DFT results

Task: estimate the r2SCAN+SOC result for the (11-20) surface of BaLaAl2Ge2 [P-3m1] (4.3 Å film).
Answer: density of states within about 0.2 eV of the Fermi level 0.726 states/eV per atom